Ti<sub>2</sub>Co<sub>3</sub>Cu (R-3m, No. 166) by r2SCAN (remark: doubtful) -> spin polarization around the Fermi energy -29.06 %, largest atomic spin magnetic moment 1.603 μB
Na<sub>2</sub>TiCrTe<sub>4</sub> (P2/m, No. 10) by WC -> spin polarization around the Fermi energy 99.25 %, largest atomic spin magnetic moment 3.568 μB